First-principles data

Compound; Case; Functional; Hirshfeld charge on the Ba atom [e]; Hirshfeld charge on the Cl atom [e]; Hirshfeld spin population on the Ba atom; Hirshfeld spin population on the Cl atom
gaseous BaCl; name: barium monochloride; ωB97X-D3(BJ); 0.45; -0.45; 0.98; 0.01